First-principles data

We ran DD-PBE0 on HSE06 geometries on aluminum substituting for zirconium adjacent to chlorine substituting for oxygen in monoclinic ZrO2 (charge +1, spin 1/2, on the O site with 3 Zr at a mean 2.09 Å, about C1 symmetry, nucleus: Zr with 7 O at 2.01 to 2.41 Å, 2.17 Å from the atom with the most spin) (remark: this charge is never the stable one) and found that its ⁹¹Zr quadrupole coupling constant CQ is -31.6 MHz and its Voronoi atomic spin population ρ is -0.013 electrons.